Relaxed structures from a DFT study of B on Ga's site at the Sb core of the 90° Shockley partial in GaSb (F-43m)

They can include metastable forms and reference structures, such as a clean host or a free molecule. Learned potentials proposed many of the starting structures, and made any amorphous part.

The defect in the dipole's cell (BGa287Sb288, charge -3, net moment 1 μB), relaxed in r2SCAN:
576
Lattice="21.2393 -21.3152 0.0118 23.7565 21.3152 -0.032 0 0 17.3492" pbc="T T T"
Sb 22.121 -18.21 0.019
Ga 24.594 -17.314 0.018
Sb 24.486 -14.659 0.014
Sb 16.985 -14.628 0.01
Ga 19.489 -13.744 0.014
Ga 26.95 -13.726 0.008
Sb 11.88 -11.119 0.014
Sb 19.446 -11.082 0.014
Sb 26.907 -11.089 0.007
Ga 21.953 -10.202 0.012
Sb 29.393 -7.59 0.001
Sb 21.979 -7.543 0.015
Ga 31.883 -6.751 0.016
Ga 24.486 -6.653 0.013
Ga 9.298 -6.632 0.019
Ga 16.975 -6.645 0.006
Sb 31.906 -4.14 0.033
Sb 9.204 -3.965 0.023
Sb 17.097 -3.982 0.003
Sb 24.599 -3.997 0.017
Ga 4.139 -3.112 0.02
Ga 19.65 -3.103 0.014
Ga 27.108 -3.097 0.018
Ga 34.321 -3.104 0.009
Sb 20.01 -0.455 0.016
Sb 27.522 -0.466 0.007
Ga 1.233 0.446 0.041
Ga 22.534 0.454 0.014
Sb 30.531 2.987 0.01
Sb 22.87 3.103 0.011
Sb 38.374 3.115 -0.003
Sb 15.521 3.239 0.007
Ga 33.197 3.696 -0.003
Ga 25.409 3.991 0.018
Ga 40.866 4.027 -0.016
Ga 17.999 4.067 0.01
Sb 33.147 6.455 -0.015
Sb 18.066 6.702 0.007
Sb 25.514 6.653 0.007
Ga 28.047 7.516 0.01
Ga 35.633 7.492 -0.012
Ga 20.552 7.58 0.001
Sb 13.118 10.2 -0.016
Sb 20.566 10.23 -0.002
Sb 28.07 10.186 0
Ga 15.604 11.066 0.009
Ga 23.058 11.115 -0.006
Ga 30.592 11.062 0.005
Sb 15.564 13.698 0.027
Sb 30.555 13.74 -0.006
Sb 23.01 13.771 -0.012
Ga 18.008 14.663 -0.02
Ga 25.507 14.652 -0.011
Sb 25.397 17.31 -0.018
Ga 20.355 18.213 -0.025
Sb 3.775 -0.454 0.107
Ga 30.139 0.324 0.058
Ga 8.596 0.427 0.086
Ga 14.941 0.682 0.353
Ga 12.654 0.668 1.35
Sb 13.219 -3.864 2.009
Sb 11.88 3.161 2.031
Sb 30.628 -11.085 2.15
Ga 13.165 -6.555 2.098
Sb 37.645 -0.47 2.143
Ga 35.097 0.332 2.14
Ga 42.478 0.469 2.119
Ga 7.033 4.057 2.128
Ga 14.291 4.157 2.14
Ga 9.421 7.604 2.103
Sb 19.264 13.771 2.148
Sb 21.625 17.308 2.14
Ga 24.1 18.197 2.143
Sb 23.753 20.856 2.146
Sb 18.387 -18.188 2.184
Ga 20.874 -17.299 2.189
Sb 20.752 -14.643 2.183
Sb 28.194 -14.619 2.16
Ga 23.242 -13.76 2.18
Ga 15.706 -13.743 2.184
Sb 15.674 -11.07 2.175
Sb 23.194 -11.105 2.179
Ga 33.128 -10.256 2.167
Ga 10.622 -10.185 2.187
Ga 18.191 -10.183 2.187
Ga 25.681 -10.209 2.18
Sb 25.697 -7.563 2.181
Sb 33.103 -7.634 2.177
Sb 10.629 -7.481 2.18
Sb 18.216 -7.516 2.194
Ga 28.189 -6.686 2.173
Ga 35.556 -6.7 2.183
Ga 20.743 -6.644 2.188
Sb 35.492 -4.065 2.182
Sb 5.449 -3.982 2.198
Sb 20.863 -3.984 2.198
Sb 28.266 -4.048 2.181
Ga 30.746 -3.171 2.193
Ga 23.394 -3.088 2.189
Ga 37.925 -3.121 2.173
Ga 7.954 -3.027 2.236
Ga 15.849 -3.044 2.151
Sb 31.331 -0.615 2.237
Sb 23.721 -0.44 2.196
Ga 26.28 0.44 2.172
Ga 18.899 0.451 2.214
Sb 34.556 2.975 2.206
Sb 4.599 3.099 2.177
Sb 19.155 3.109 2.18
Sb 26.67 3.088 2.173
Ga 29.269 3.919 2.181
Ga 21.657 4.005 2.181
Ga 37.038 3.983 2.166
Sb 29.319 6.601 2.167
Sb 21.767 6.664 2.17
Sb 36.955 6.652 2.159
Sb 14.354 6.767 2.171
Ga 31.882 7.419 2.16
Ga 16.847 7.582 2.176
Ga 24.274 7.556 2.172
Sb 31.884 10.138 2.158
Sb 16.845 10.216 2.179
Sb 24.304 10.218 2.165
Ga 19.319 11.121 2.16
Ga 26.815 11.101 2.164
Sb 26.782 13.768 2.161
Ga 21.745 14.655 2.154
Ga 29.293 14.664 2.165
Sb 16.406 -0.428 2.251
Ga 5.082 0.453 2.26
Sb 7.674 -0.362 2.424
Sb 12.664 -0.379 3.88
Ga 12.07 -2.976 4.232
Ga 10.675 4.115 4.231
Ga 26.961 -13.762 4.344
Sb 19.454 -11.088 4.35
Sb 26.908 -11.117 4.344
Ga 14.391 -10.16 4.334
Ga 21.959 -10.206 4.35
Ga 29.389 -10.235 4.327
Sb 29.38 -7.607 4.341
Sb 14.404 -7.465 4.309
Ga 31.873 -6.791 4.349
Sb 39.181 -4.028 4.324
Sb 27.462 -0.466 4.344
Sb 41.358 -0.44 4.321
Ga 1.227 0.451 4.332
Ga 38.851 0.48 4.27
Sb 30.5 2.969 4.347
Sb 15.441 3.106 4.283
Sb 22.881 3.107 4.346
Sb 38.369 3.116 4.331
Sb 8.209 3.229 4.331
Ga 17.929 3.994 4.342
Ga 25.423 3.993 4.337
Ga 40.863 4.025 4.327
Sb 33.132 6.496 4.349
Sb 10.66 6.743 4.256
Sb 18.038 6.651 4.34
Sb 25.528 6.661 4.333
Ga 20.528 7.549 4.336
Ga 28.063 7.536 4.326
Ga 35.637 7.498 4.33
Ga 13.133 7.614 4.339
Sb 13.119 10.235 4.341
Sb 20.551 10.205 4.326
Sb 28.094 10.214 4.326
Ga 15.603 11.103 4.338
Ga 23.044 11.097 4.332
Ga 30.625 11.102 4.318
Sb 15.564 13.738 4.336
Sb 22.997 13.755 4.323
Sb 30.62 13.802 4.321
Ga 18.03 14.643 4.325
Ga 25.492 14.638 4.325
Sb 25.371 17.296 4.317
Ga 20.39 18.211 4.317
Sb 22.129 -18.205 4.357
Ga 24.603 -17.308 4.359
Sb 24.484 -14.657 4.35
Sb 16.995 -14.632 4.35
Ga 19.497 -13.748 4.354
Sb 11.882 -11.114 4.355
Sb 21.987 -7.549 4.351
Ga 24.489 -6.65 4.35
Ga 16.95 -6.604 4.362
Ga 9.381 -6.512 4.358
Sb 31.866 -4.188 4.352
Sb 24.607 -3.998 4.353
Sb 17.036 -3.932 4.374
Sb 9.404 -3.798 4.364
Ga 34.29 -3.213 4.37
Ga 4.103 -3.127 4.352
Ga 19.612 -3.081 4.362
Ga 27.116 -3.105 4.353
Sb 33.947 -0.603 4.364
Sb 3.744 -0.464 4.354
Sb 19.971 -0.433 4.441
Ga 30.027 0.3 4.352
Ga 15.15 0.433 4.4
Ga 22.52 0.456 4.387
Ga 33.145 3.761 4.369
Ga 8.786 0.66 4.702
Ga 11.069 0.653 5.705
Sb 37.695 -0.472 6.42
Sb 11.824 3.143 6.378
Ga 9.43 7.585 6.445
Sb 18.382 -18.195 6.532
Ga 20.871 -17.303 6.532
Sb 20.754 -14.645 6.527
Sb 28.191 -14.612 6.528
Ga 15.697 -13.754 6.513
Ga 23.245 -13.759 6.524
Sb 15.67 -11.079 6.499
Sb 23.197 -11.102 6.521
Sb 30.633 -11.095 6.491
Ga 10.621 -10.18 6.52
Ga 18.189 -10.198 6.515
Ga 25.686 -10.202 6.511
Ga 33.119 -10.231 6.52
Sb 25.705 -7.553 6.519
Sb 33.105 -7.611 6.526
Sb 10.627 -7.481 6.525
Sb 18.222 -7.534 6.512
Ga 20.746 -6.655 6.517
Ga 28.199 -6.668 6.511
Ga 35.576 -6.723 6.526
Ga 13.16 -6.556 6.499
Sb 35.526 -4.095 6.531
Sb 5.419 -4.02 6.512
Sb 20.868 -3.997 6.515
Sb 28.291 -4.028 6.522
Sb 13.206 -3.863 6.49
Ga 7.911 -3.057 6.511
Ga 23.397 -3.098 6.519
Ga 30.768 -3.111 6.494
Ga 37.948 -3.127 6.482
Sb 31.361 -0.555 6.467
Sb 23.751 -0.451 6.529
Ga 26.275 0.452 6.508
Ga 42.559 0.469 6.492
Sb 4.597 3.109 6.518
Sb 19.132 3.099 6.516
Sb 26.655 3.099 6.507
Ga 14.31 4.014 6.469
Ga 21.648 3.994 6.509
Ga 29.236 3.951 6.483
Ga 37.025 3.954 6.511
Ga 7.042 4.067 6.528
Sb 29.305 6.626 6.497
Sb 36.948 6.633 6.498
Sb 14.334 6.664 6.487
Sb 21.762 6.66 6.507
Ga 24.274 7.542 6.502
Ga 31.851 7.48 6.49
Ga 16.815 7.557 6.5
Sb 16.829 10.204 6.503
Sb 24.3 10.205 6.5
Sb 31.872 10.177 6.494
Ga 19.316 11.088 6.496
Ga 26.812 11.082 6.497
Sb 19.276 13.734 6.485
Sb 26.768 13.748 6.493
Ga 21.75 14.647 6.495
Ga 29.279 14.63 6.488
Sb 21.643 17.302 6.488
Ga 24.117 18.199 6.496
Sb 23.843 20.868 6.508
Ga 15.8 -3.002 6.566
Sb 7.326 -0.439 6.62
Ga 35.127 0.341 6.584
Ga 4.841 0.443 6.568
Ga 18.668 0.458 6.601
Sb 34.519 2.978 6.57
Sb 16.064 -0.342 6.75
Sb 11.066 -0.412 8.213
Sb 14.436 -7.521 8.645
Sb 39.181 -4.072 8.637
Ga 11.699 -3.008 8.559
Ga 30.021 0.37 8.557
Ga 38.854 0.413 8.597
Ga 10.69 4.093 8.564
Sb 10.651 6.72 8.612
Sb 22.131 -18.209 8.702
Ga 24.602 -17.31 8.697
Sb 24.494 -14.652 8.692
Sb 16.974 -14.641 8.688
Ga 19.481 -13.752 8.693
Ga 26.958 -13.715 8.685
Sb 11.876 -11.114 8.693
Sb 19.441 -11.089 8.691
Sb 26.92 -11.075 8.682
Ga 14.396 -10.202 8.671
Ga 21.95 -10.205 8.689
Ga 29.409 -10.199 8.659
Sb 29.42 -7.56 8.675
Sb 21.976 -7.546 8.692
Ga 24.483 -6.652 8.688
Ga 31.91 -6.693 8.69
Ga 9.295 -6.632 8.694
Ga 16.973 -6.646 8.683
Sb 31.935 -4.057 8.678
Sb 9.201 -3.965 8.698
Sb 17.095 -3.983 8.679
Sb 24.598 -3.997 8.695
Ga 4.138 -3.118 8.702
Ga 19.647 -3.103 8.689
Ga 27.109 -3.098 8.682
Sb 20.012 -0.455 8.69
Sb 27.455 -0.457 8.679
Sb 41.36 -0.459 8.651
Ga 22.536 0.457 8.681
Sb 30.457 3.026 8.66
Sb 8.273 3.107 8.665
Sb 22.873 3.106 8.682
Sb 38.349 3.055 8.67
Sb 15.523 3.238 8.68
Ga 33.067 3.848 8.678
Ga 25.414 3.99 8.678
Ga 40.839 4.012 8.67
Ga 18.001 4.071 8.68
Sb 33.103 6.553 8.666
Sb 18.066 6.707 8.672
Sb 25.516 6.653 8.677
Ga 28.05 7.514 8.674
Ga 35.624 7.499 8.66
Ga 13.135 7.571 8.651
Ga 20.554 7.583 8.676
Sb 13.122 10.197 8.658
Sb 20.564 10.233 8.675
Sb 28.069 10.185 8.672
Ga 15.601 11.083 8.675
Ga 23.059 11.11 8.67
Ga 30.594 11.053 8.676
Sb 15.561 13.719 8.689
Sb 30.555 13.734 8.667
Sb 23.01 13.766 8.668
Ga 18.035 14.607 8.652
Ga 25.507 14.646 8.668
Sb 25.395 17.305 8.668
Ga 20.382 18.192 8.655
Ga 34.427 -3.248 8.778
Sb 3.782 -0.457 8.8
Ga 1.245 0.446 8.754
Ga 8.592 0.426 8.761
Ga 14.943 0.68 9.025
Sb 34.912 -0.665 9.132
Ga 12.655 0.666 10.022
Sb 37.5 -0.621 10.613
Sb 13.217 -3.864 10.684
Sb 11.882 3.159 10.704
Sb 28.195 -14.62 10.835
Sb 15.646 -11.112 10.849
Sb 30.626 -11.09 10.824
Ga 33.124 -10.268 10.837
Sb 33.103 -7.646 10.841
Ga 28.208 -6.657 10.843
Ga 13.163 -6.556 10.775
Sb 28.303 -4.007 10.849
Ga 37.976 -3.217 10.816
Ga 15.847 -3.044 10.826
Sb 31.071 -0.484 10.829
Ga 36.932 3.843 10.824
Ga 7.036 4.056 10.804
Ga 14.294 4.153 10.812
Sb 36.885 6.556 10.825
Sb 21.769 6.666 10.847
Sb 14.357 6.762 10.843
Ga 9.42 7.599 10.777
Ga 16.849 7.581 10.843
Ga 24.278 7.552 10.848
Sb 16.846 10.214 10.842
Sb 24.305 10.215 10.843
Ga 19.32 11.118 10.847
Ga 26.817 11.093 10.843
Sb 19.262 13.768 10.848
Sb 26.783 13.761 10.839
Ga 21.744 14.648 10.837
Ga 29.295 14.656 10.842
Sb 21.62 17.3 10.834
Ga 24.096 18.193 10.833
Sb 18.389 -18.199 10.857
Ga 20.875 -17.299 10.864
Sb 20.751 -14.645 10.859
Ga 15.651 -13.803 10.855
Ga 23.243 -13.756 10.855
Sb 23.2 -11.099 10.853
Ga 10.619 -10.183 10.867
Ga 18.168 -10.21 10.861
Ga 25.689 -10.196 10.854
Sb 10.627 -7.48 10.857
Sb 18.202 -7.536 10.869
Sb 25.713 -7.546 10.854
Ga 35.575 -6.789 10.907
Ga 20.73 -6.656 10.863
Sb 5.451 -3.988 10.876
Sb 20.853 -3.993 10.873
Ga 23.382 -3.093 10.862
Ga 30.806 -3.137 10.861
Ga 7.955 -3.029 10.913
Sb 16.409 -0.428 10.925
Sb 23.7 -0.442 10.877
Ga 5.09 0.451 10.945
Ga 18.902 0.454 10.888
Ga 26.25 0.452 10.852
Ga 42.459 0.455 10.859
Sb 34.298 2.988 10.895
Sb 4.604 3.097 10.853
Sb 19.158 3.112 10.852
Sb 26.65 3.095 10.855
Ga 29.238 3.935 10.856
Ga 21.662 4.006 10.856
Sb 29.306 6.613 10.85
Ga 31.864 7.44 10.872
Sb 31.876 10.151 10.85
Sb 23.743 20.852 10.859
Sb 35.546 -4.169 10.963
Sb 7.678 -0.364 11.104
Ga 33.574 0.411 11.139
Sb 12.667 -0.379 12.554
Ga 12.071 -2.976 12.907
Ga 10.677 4.109 12.904
Sb 10.66 6.737 12.929
Sb 22.135 -18.206 13.03
Ga 24.608 -17.305 13.031
Sb 16.966 -14.66 13.018
Sb 24.487 -14.654 13.023
Ga 19.476 -13.765 13.024
Ga 26.964 -13.758 13.017
Sb 11.877 -11.13 13.028
Sb 19.442 -11.103 13.022
Sb 26.913 -11.111 13.016
Ga 14.383 -10.172 13.008
Ga 21.95 -10.214 13.022
Ga 29.394 -10.228 12.999
Sb 21.982 -7.555 13.022
Sb 29.388 -7.594 13.012
Sb 14.4 -7.474 12.983
Ga 31.886 -6.79 13.007
Ga 24.486 -6.652 13.02
Ga 16.944 -6.611 13.035
Ga 9.382 -6.512 13.035
Sb 31.897 -4.171 13.016
Sb 24.604 -3.998 13.022
Sb 39.146 -4.002 13.05
Sb 17.032 -3.936 13.048
Sb 9.406 -3.799 13.039
Ga 4.103 -3.129 13.03
Ga 19.606 -3.083 13.037
Ga 27.113 -3.103 13.019
Sb 3.745 -0.467 13.037
Sb 27.423 -0.458 13.038
Sb 41.154 -0.454 12.977
Ga 1.229 0.449 13.023
Ga 38.527 0.414 12.952
Sb 15.442 3.106 12.958
Sb 22.879 3.106 13.027
Sb 38.327 3.081 12.975
Sb 8.211 3.225 13.006
Ga 17.93 3.994 13.014
Ga 25.42 3.994 13.028
Ga 40.84 3.994 12.978
Sb 18.038 6.65 13.011
Sb 25.527 6.662 13.018
Ga 20.528 7.549 13.015
Ga 28.063 7.53 13.022
Ga 35.624 7.478 13.006
Ga 13.133 7.604 13.01
Sb 13.118 10.223 13.01
Sb 20.55 10.206 13.012
Sb 28.094 10.209 13.011
Ga 15.615 11.052 13.023
Ga 23.044 11.096 13.011
Ga 30.622 11.105 13.011
Sb 15.582 13.674 13.044
Sb 22.996 13.754 13.006
Sb 30.621 13.803 13.004
Ga 25.492 14.634 13.003
Ga 18.017 14.658 13.025
Sb 25.371 17.291 12.999
Ga 20.362 18.217 12.999
Ga 34.329 -3.228 13.135
Sb 19.966 -0.434 13.12
Ga 15.152 0.433 13.074
Ga 29.96 0.377 13.051
Ga 22.513 0.456 13.072
Sb 30.467 3.015 13.052
Ga 33.117 3.772 13.14
Sb 33.115 6.502 13.074
Ga 8.794 0.658 13.377
Sb 33.93 -0.611 13.607
Ga 11.075 0.653 14.38
Sb 31.279 -0.636 15.124
Ga 42.456 0.456 15.129
Sb 11.825 3.143 15.053
Ga 14.31 4.014 15.144
Ga 9.427 7.575 15.117
Sb 18.372 -18.197 15.186
Ga 20.865 -17.308 15.193
Sb 20.747 -14.649 15.194
Sb 28.188 -14.617 15.201
Ga 15.681 -13.778 15.186
Ga 23.24 -13.763 15.194
Sb 15.661 -11.097 15.17
Sb 23.193 -11.106 15.192
Sb 30.625 -11.107 15.163
Ga 33.111 -10.252 15.186
Ga 10.622 -10.186 15.196
Ga 18.182 -10.208 15.188
Ga 25.683 -10.207 15.183
Sb 25.7 -7.557 15.189
Sb 33.085 -7.637 15.195
Sb 10.628 -7.485 15.199
Sb 18.218 -7.542 15.184
Ga 35.567 -6.802 15.216
Ga 20.742 -6.659 15.189
Ga 28.194 -6.678 15.184
Ga 13.16 -6.558 15.172
Sb 5.423 -4.018 15.187
Sb 20.866 -4 15.187
Sb 28.267 -4.035 15.193
Sb 13.207 -3.865 15.164
Ga 30.771 -3.235 15.193
Ga 7.915 -3.058 15.186
Ga 23.396 -3.1 15.193
Ga 37.833 -3.07 15.188
Ga 15.799 -3.003 15.241
Sb 23.751 -0.453 15.213
Sb 37.316 -0.396 15.174
Ga 4.854 0.444 15.238
Ga 26.275 0.452 15.223
Sb 34.622 2.71 15.218
Sb 4.597 3.108 15.191
Sb 19.128 3.1 15.192
Sb 26.654 3.098 15.204
Ga 29.237 3.938 15.221
Ga 37.028 3.914 15.174
Ga 21.645 3.992 15.189
Ga 7.042 4.064 15.201
Sb 29.309 6.617 15.197
Sb 36.929 6.597 15.169
Sb 14.333 6.664 15.163
Sb 21.76 6.656 15.184
Ga 16.82 7.54 15.181
Ga 24.27 7.542 15.184
Ga 31.858 7.473 15.214
Sb 16.837 10.181 15.192
Sb 24.299 10.205 15.177
Sb 31.872 10.172 15.187
Ga 19.311 11.099 15.179
Ga 26.811 11.082 15.177
Sb 26.77 13.747 15.169
Sb 19.266 13.753 15.179
Ga 29.279 14.634 15.165
Ga 21.742 14.657 15.171
Sb 21.627 17.315 15.165
Ga 24.105 18.205 15.167
Sb 23.776 20.868 15.162
Sb 35.493 -4.186 15.265
Sb 7.334 -0.44 15.294
B 35.107 0.355 15.313
Ga 18.664 0.458 15.278
Sb 16.06 -0.342 15.427
Sb 11.069 -0.412 16.888
Ga 11.701 -3.008 17.234
Sb 34.014 -0.469 17.192
Ga 10.689 4.093 17.239
Ga 14.4 -10.202 17.342
Ga 29.395 -10.222 17.332
Sb 14.437 -7.521 17.317
Sb 39.133 -3.994 17.329
Sb 41.258 -0.444 17.297
Ga 38.721 0.462 17.277
Sb 8.272 3.108 17.34
Sb 10.65 6.72 17.287
Ga 13.133 7.573 17.326
